Formula	Space group	System	Theory	Remark	Result
an extra Ag atom in amorphous Ta2O5	-	mean over cells' lowest sites	HSE06 on r²SCAN geometries	not checked against measurements; a learned potential made the glass	(+2/+1) CTL above the VBM 1.02 eV
ordered Mg₀.₇₅Cd₀.₂₅Te	#215	O(Te) center, an ordered alloy	DD-RSH-CAM	spin-orbit coupling matters here, and is left out; a charge may not be stable	(+1/0) CTL above the VBM 0.11 eV; (+1/0) CTL below the CBM 3.24 eV; (0/-1) CTL above the VBM 2.94 eV; (0/-1) CTL below the CBM 0.42 eV; (-1/-2) CTL above the VBM 2.99 eV; (-1/-2) CTL below the CBM 0.37 eV